DFT results

gamma-molybdenum monocarbide was studied in optB88-vdW//rev-vdW-DF2 (remark: not checked against measurements), where its ΔH_f(298 K), harmonic approximation equals -0.193 eV atom⁻¹.
a shorted capacitor of tetragonal (P4mm) BaTiO3 (001) between Fe(001) electrodes (17 cation planes thick, ending in BaO, bcc Fe strained to fit the film, abrupt single-domain model, at the interface that the polarization points away from) was studied in r²SCAN+rVV10 (remark: not checked against measurements), where its d_int (last cation plane of the film to first plane of the electrode) equals 2.50 angstrom, its interface-plane rumpling on the electrode side equals 0.54 angstrom, its areal charge density σ of the nearer electrode half from Bader analysis equals 1.28 e/nm², its mean magnetic moment in the electrode's first plane equals 2.98 μB, its ⟨q_Bader⟩ of the film's outermost O atoms equals -1.33 e and its maximum height of the film's O atoms above its outermost cation plane equals 0.30 angstrom.
Within r²SCAN+rVV10 with PBEsol's Born charges and ε∞, a rutile TiO2 supercell (8 formula units) with 1 Bi and 1 Ta substituting for Ti atoms (most stable configuration found, fully relaxed cell, monoclinic Cm, parent rutile axes with a ≤ b, monodomain, constant strain, T = 0 K) (remark: this method missed its lab check; the cell is polar, so this may be a frozen ferroelectric's response; undoped rutile TiO2 comes out much too soft) is found to have an average total (electronic + ionic) dielectric constant of 67.2, a static dielectric constant ε_0 in the a direction of 65.8, a b-axis static dielectric constant of 65.8 and a static permittivity parallel to the c axis of 69.9.
Chromium at the gallium position (CrGa) in monoclinic gallium sesquioxide (charge +1, spin 1, on the Ga site with 6 O at a mean 2.00 Å, about Cs symmetry, nucleus: Ga with 4 O at 1.83 to 1.86 Å, 3.33 Å from the atom with the most spin, mean of 2 alike) was studied in hybrid DFT (HSE06) (remark: the isotropic part lacks core polarization), where its ⁶⁹Ga isotropic hyperfine coupling equals 17.6 MHz and its b(⁶⁹Ga) (axial hf term, A∥ = a + 2b) equals 1.27 MHz.